DFT results

Within r²SCAN, La-substituted wurtzite AlN (33.3% cation-site substitution) ((0001) film at -3% biaxial strain, one quasi-random Al32La16N48 cell) (remark: the same calculation in r2SCAN+rVV10 missed its lab check) is found to have a high-frequency relative permittivity ε_∞ perpendicular to c of 6.00 and a high-frequency dielectric constant parallel to the c axis of 6.11.
Within r2SCAN+rVV10, an anatase cell of 12 TiO2 units in which aluminum replaces 4 of the titanium atoms and 2 oxygen atoms are missing (lowest arrangement found, stress-free, space group C2/c) (remark: not checked against measurements) is found to have an average bond length at the Ti sites of 1.906 Å, an ECoN(Ti) of 5.2, an average bond length at the Al sites of 1.833 Å and an ECoN(Al) of 4.8.